Computed values

## Mn₄GeSe₂ (P3̄m1, trigonal)
r2SCAN results
cell volume per atom: 22 Å3/atom

## Hg2Zn3Te5 (I-42d)
r²SCAN+rVV10 results
cell volume per atom: 31 Å3/atom

## Ca2YFeO5 (P63/mmc)
r2SCAN results
cell volume per atom: 13 Å3/atom

## SrV₃NSe₄ (Cmc2₁, orthorhombic)
r2SCAN results
cell volume per atom: 20 Å3/atom

## AuGeNbO₅ (Pca2₁, orthorhombic)
r²SCAN+rVV10 results
cell volume per atom: 11 Å3/atom

## Mg₃RuSn (R3̄m, rhombohedral)
r²SCAN+rVV10 results
cell volume per atom: 23 Å3/atom

## CoHf₂Se₆ (C2/m, monoclinic)
r²SCAN+rVV10 results
cell volume per atom: 22 Å3/atom

## YFeIr (P4₁22, tetragonal)
r2SCAN results
cell volume per atom: 17 Å3/atom